First-principles data

| Formula | System | Theory | Remark | Result |
|---|---|---|---|---|
| HfO$_2$($\bar{1}$11) (monoclinic, hydroxylated, 2.3 terminal OH nm⁻² + 2.3 bridging OH nm⁻²) | surface O atom (bonded to Hf, and to Ta of the adsorbate; 0.2 Å above the adsorbate-free surface's top heavy atom) beside the adsorbed product of the step O-H* + TaCl5 → O-TaCl4* + HCl, 0.76 nm⁻² coverage | HSE06 ΔSCF on r²SCAN+rVV10 geometries | its lab check passed, but had no case like this; the product may have lower forms | core-level O 1s binding energy (from the vacuum level of the adsorbate-free surface, calibrated to one measured line) 535.60 eV; core-level O 1s binding-energy shift (relative to the substrate's own line) 0.40 eV |
| a-Al$_2$O$_3$ (7.2 OH/nm²) | surface O atom (bonded to Mo of the adsorbate; 2.0 Å above the adsorbate-free surface's top heavy atom) beside reacted MoF6 (split into F5MoO (with O from the slab, with no bond to the surface) and F (on Al)), 0.90 nm⁻² coverage | r²SCAN ΔSCF on r²SCAN+rVV10 geometries | its lab check passed, but had no case like this; one small patch, and a learned potential made the glass; the surface is metastable, as it has a lower form; includes a rearrangement of the slab; other products may be lower; less sure, as electrons probably drifted into a level that the hole pulls down | core-level O 1s binding energy (from the vacuum level of the adsorbate-free surface, calibrated to one measured line) 537.44 eV; core-level O 1s binding-energy shift (relative to the substrate's own line) 1.41 eV; final-state (screening) part of the O 1s shift (relative to the substrate's own line) -0.57 eV |